Computed values

| compound | space group | functional | remark | result |
|---|---|---|---|---|
| Y6Zn3AlGa2 intermetallic | Immm, no. 71 | r2SCAN | without LO-TO splitting | highest phonon wavenumber at q = 0 (without LO–TO splitting) 257 1/cm |
| LaPd4Zn2 | I4/mmm | HSE12+SOC | - | theoretical VBM–CBM gap 0.00 eV |